Simulation summary

amorphous SiO2 with 4.1 OH/nm², reaction [C2F3O2]* + Ru(tmm)(CO)3 → [C2F3O2]Ru(tmm)(CO)2* + CO (Ru(tmm)(CO)3 = tricarbonyl(trimethylenemethane)ruthenium) at a full inhibitor layer of CF3COOH (bound by CF3COOH + OH* → C2O2F3* + H2O; 3.4 per nm²), less one molecule per cell,, simulation cell cross-section 1.45 nm² | HSE06-D3(BJ)//r2SCAN+rVV10 (remark: not checked against measurements; an unconfirmed saddle; one patch of a glass that a learned potential made; the slab has a lower form) | energy of the transition state with respect to the separated reactants 1.23 eV | ΔE‡ (from the adsorbed state) 1.82 eV